r2SCAN+rVV10 gives NbMoTe4 (Pm) a formation energy of -0.4 eV atom⁻¹. r2SCAN+rVV10 predicts that fangite (Tl3AsS4) has an energy above the ground-state hull of 0.0 meV atom⁻¹, a cohesive energy of the solid of 3.18 eV atom⁻¹, a D_calc of 6.23 g/cm^3 and a spin-orbit-corrected formation energy per atom of -0.318 eV atom⁻¹. Experiment gives it a density of 6.2 g/cm³.